Simulation summary

silicon-I, interstitial carbon complexed with substitutional gold (C_i–Au_Si), charge 0, spin 3/2, about Cs symmetry, nucleus: Au with 5 Si at 2.48 to 2.64 Å, part of the defect, 3.57 Å from the atom with the most spin by DFT-HSE06 (remark: transition-metal guests' couplings missed their lab check; a state with opposed spins is lower; the ground state is unsure; the orbital term is left out, and may be large) -> ¹⁹⁷Au Fermi contact term a_iso -13.9 MHz, axial hyperfine constant b of the ¹⁹⁷Au nucleus (where A∥ = a + 2b) -5.85 MHz